First-principles data

Task: estimate the LDA result for ZrSn₂S₂Se₄ (P3m1).
Answer: ΔEf -0.76 eV/atom

Task: estimate the PBEsol result for Zn2GeSiP4 (I-4).
Answer: ΔEf -0.27 eV/atom

Q: What does PET-OMAD-S (machine-learned potential) give for Ag₂AlBTe₂Se₂ (C2)?
A: The ΔEf is -0.15 eV/atom.

Q: What does r2SCAN give for TiNbSi₂ (Immm)?
A: The ΔEf is -0.46 eV/atom.

Q: What does LDA give for YAgSe₂ (P3̄m1)?
A: The ΔEf is -1.21 eV/atom.

Q: What does r2SCAN give for Rb₂ZrI₆ (Fm3̄m)?
A: The ΔEf is -1.57 eV/atom.

Task: estimate the HSE06 result for AuCu (I4₁/amd).
Answer: ΔEf -0.07 eV/atom
Measurements on AuCu (phase not stated) find a formation enthalpy of -4.46 kcal/mol, or -0.0967 eV/atom (298.15 K).

Q: What does TM give for Co2FeZn (P4/mmm)?
A: The ΔEf is -0.04 eV/atom.

Q: What does SCAN give for Co3Rh (Pm-3m) (remark: doubtful: it includes the strain energy of another functional's geometry)?
A: The ΔEf is -0.06 eV/atom.

Q: What does HSE06 give for Sr₂Ca (I4/mmm) (remark: doubtful: it includes the strain energy of another functional's geometry)?
A: The ΔEf is 0.03 eV/atom.

Q: What does HSE06 give for Ta₂WCN₂ (Cm) (remark: doubtful: it includes the strain energy of another functional's geometry)?
A: The ΔEf is -0.86 eV/atom.

Q: What does LAK give for Cu₂AuSbSe₄ (I4̄2m) (remark: doubtful: it includes the strain energy of another functional's geometry)?
A: The ΔEf is -0.18 eV/atom.

Q: What does PBEsol give for Sn3PbSSe2Te (Pmm2)?
A: The ΔEf is -0.41 eV/atom.

Task: estimate the HSE06 result for B₅P₃AsSb (R3m).
Answer: ΔEf -0.15 eV/atom

Task: estimate the r2SCAN+rVV10 result for Sn₅SeTe₄ (C2/m) (remark: doubtful: it includes the strain energy of another functional's geometry).
Answer: ΔEf -0.31 eV/atom

Task: estimate the PBEsol result for NaCl-type MgTe.
Answer: ΔEf -0.83 eV/atom
When MgTe (wurtzite (B4), P63mc) is measured, the formation enthalpy is -208 kJ/mol (298 K).

Task: estimate the vdW-DF-C09 result for Ta₂W₂Mo (C2/m).
Answer: ΔEf -0.10 eV/atom

Q: What does LDA give for YScAl₂O₆ (R3̄) (remark: doubtful: it includes the strain energy of another functional's geometry)?
A: The ΔEf is -3.56 eV/atom.

Task: estimate the MACE-MPA-0 (machine-learned potential) result for MgHgSn₂AsP₃ (P1).
Answer: ΔEf -0.14 eV/atom

Task: estimate the PBEsol result for BaSrAuAg (F4̄3m).
Answer: ΔEf -0.43 eV/atom

Task: estimate the PET-OMat-S (machine-learned potential) result for NbNi (P4/nmm).
Answer: ΔEf -0.14 eV/atom
As measured, NbNi (phase not stated) has a formation enthalpy of -45.2 kJ/mol.

Q: What does MS-B86bl give for BaSrCd4In2Ga2 (Amm2)?
A: The ΔEf is -0.37 eV/atom.

Task: estimate the r2SCAN result for Al₃B₂N₄Sb (R3m).
Answer: ΔEf -0.71 eV/atom

Q: What does optB86b-vdW give for TaNi₅ (C2/m) (remark: doubtful: it includes the strain energy of another functional's geometry)?
A: The ΔEf is -0.25 eV/atom.